According to DFT (PBEsol), IrCuAl2 (P4/mmm, no. 123) has a volume of 13 Å³ per atom. According to DFT (PBE), a neutral Cu interstitial in NaCuO (I4/mmm) (36-atom cell) has a largest shift of a host atom of 0.144 Å. At the DFT-LDA level, the (001) facet of Sr2CuO4 (I4/mmm, no. 139) (6.0 Å film) shows a work function of 4.1 eV. At the GFN1-xTB (tight binding) level, TaW2ZrSe5S3 (Pm) (remark: doubtful: it relaxed to a cell whose proportions differ from the given one's by over 8%) shows a density of states within about 0.4 eV of the Fermi level of 0.554 states/eV per atom and an energy of mixing from TaW2ZrS8 and TaW2ZrSe8 in the Pmm2 structure of 0.932 meV/atom. According to DFT (PBE), α-Ti (P63/mmc, no. 194) (under +2.4% of biaxial strain in the (0001) plane) has a density of states within about 0.4 eV of the Fermi level of 1.285 states/eV per atom. At the PBE+D3(BJ) level, ordered TiNCl0.5Br0.5 (Pmm2, no. 25) shows a formation energy of -1.6 eV per atom. At the GW (G₀W₀@PBE) level, ordered GeTe0.25Se0.75 (R3m, no. 160) shows a calculated band gap of 0.4 eV. At the DFT (PBE) level, the Pd_Ni defect in TiNiCu (I4mm, no. 107) (1 in 9) shows a density of states within about 0.4 eV of the Fermi level of 0.478 states/eV per atom.